Simulation summary

We ran EV93 on ZnGa2O4 (space group Imma) and found that its electron effective mass m* is 0.25 mₑ.
When Al3NbO7 (space group Cmcm) is calculated with hybrid DFT (HSE06) (remark: doubtful), the electron effective mass m* is 1.32 mₑ.
When CdInGaSe2Te2 (space group C2) is calculated with optB88-vdW, the electron effective mass m* is 0.11 mₑ.
When MgZnSn2As4 (space group I-4) is calculated with TASK, the electron effective mass m* is 0.09 mₑ.